1. Ti5Pb3 (space group P63/mcm), +1.2% uniaxial strain along [0001]: r2SCAN average lateral strain -0.186 %
2. hexagonal Y2O3 (space group P-3m1, No. 164), -2% strain applied along the [11-20] axis: HSE06 average lateral strain 1.002 %
3. Zr3Pd5 (space group P4/mmm), +0.75% uniaxial strain along [110]: r2SCAN average lateral strain -0.197 %
4. In5LiS4Se4 (space group P-42m, No. 111), -1% strain applied along the [110] axis: r2SCAN average lateral strain 0.290 %
5. VNb8 (space group I4/mmm, No. 139), -0.8% strain applied along the [001] axis: r2SCAN average lateral strain 0.282 %
6. Zn6La2Ca (space group P6/mmm, No. 191), -0.75% strain applied along the [0001] axis: r2SCAN average lateral strain 0.175 %
7. SnGe3Se2Te2 (space group R3m), -1.5% uniaxial strain along [1-100]: r2SCAN+rVV10 average lateral strain 0.582 %
8. Al3NiPd2Zr3 (space group P-62m, No. 189), -1% strain applied along the [11-20] axis: r2SCAN average lateral strain 0.407 %
9. GeSb2Te4 (space group R3m, No. 160), +2.4% strain applied along the [11-20] axis: rev-vdW-DF2 average lateral strain -0.708 %
10. Pb4SnSe5 (space group R-3m, No. 166), -2.4% strain applied along the [1-100] axis: r2SCAN average lateral strain 0.760 %
11. TiSiP (space group P4/nmm), +1.5% uniaxial strain along [110]: r2SCAN average lateral strain -0.199 %
12. Zr3PtS6Se2 (space group R-3m, No. 166), +1.6% strain applied along the [0001] axis: HSE06 average lateral strain -0.307 %